When CaB2C2 (P4/mbm) is calculated with HSE06 hybrid DFT, the calculated bandgap energy is 0.00 eV.
We ran r2SCAN meta-GGA on Sc₆CuP₂ (#189) and found that its CIE L* is 71, its a* (CIELAB colour) is 3, its CIELAB b* (+ yellow, − blue) is 9 and its metric chroma C*ab is 9.